DFT results

W<sub>3</sub>TaTi in Cm
functional: DFT-r2SCAN
reflectance (450 nm): 52 %
reflectance (550 nm): 55 %
reflectance (633 nm): 57 %
reflectance (650 nm): 58 %

CuPdBaP<sub>2</sub> in I-4m2
functional: DFT-r2SCAN
reflectance (450 nm): 42 %
reflectance (550 nm): 40 %
reflectance (633 nm): 41 %
reflectance (650 nm): 41 %

MgHfAuZn in F-43m
functional: DFT-r2SCAN
reflectance (450 nm): 41 %
reflectance (550 nm): 44 %
reflectance (633 nm): 55 %
reflectance (650 nm): 57 %

Zr2Mn3Ni in R-3m
functional: DFT-r2SCAN
reflectance (450 nm): 52 %
reflectance (550 nm): 56 %
reflectance (633 nm): 55 %
reflectance (650 nm): 56 %